Within DFT (PBEsol), NbRuCN (space group Amm2, orthorhombic) (remark: without LO-TO splitting) is found to have a highest zone-center phonon frequency of 693 cm⁻¹.

intermetallic MoAu₃Zn₂ (space group P4/mmm, tetragonal) (on the lattice of MoRh3Zn2) was studied in DFT (PBEsol), where its resistivity times mean free path, ρλ (along c) equals 13.91 10⁻¹⁶ Ω m².

intermetallic MnFePdGa (space group F4̄3m, cubic) was studied in TM, where its formation energy equals -0.24 eV per atom.

Within HSE06 hybrid DFT, intermetallic YAgCuIn (space group Imm2, orthorhombic) is found to have a density of states within about 0.4 eV of the Fermi level of 0.279 states/eV per atom.

W4C3 (space group R3m) was studied in HSE06 hybrid DFT, where its computed band gap equals 0.00 eV.

Within r2SCAN meta-GGA, SrBa₅O₂S₄ (space group C2/m, monoclinic) is found to have a volume of 27.8 Å³ per atom.

Within DFT (PBEsol), the magnesium zinc oxide MgZnO₂ (space group P4̄m2, tetragonal) (-4.5% biaxial strain in the (001) plane, other dimensions held) is found to have an energy relative to the unstrained cell of 49.10 meV/atom and a mean in-plane stress, positive in tension of -15.29 GPa.

Within PET-OMAD-S (machine-learned potential), intermetallic Zr₃Co (space group Cmcm, orthorhombic) (+0.75% shear strain between [010] and [001]) is found to have a lowest optical phonon at the zone centre (negative if imaginary) of 77.12 cm⁻¹.